{"compound": "Si-for-C substitution in the near-interface region of SiO₂ on polar-oriented 4H-SiC", "system": "in 4H-SiC, 6.4 Å from Si-face SiO₂/4H-SiC(0001) interface 1, site coordinated by 4 Si", "method": "HISS", "remark": "one site in one model; shallow levels aren't counted", "most stable defect charge state at the valence-band edge of 4H-SiC [e]": 1, "equilibrium charge state at E_F = E_C in 4H-SiC [e]": 0.00}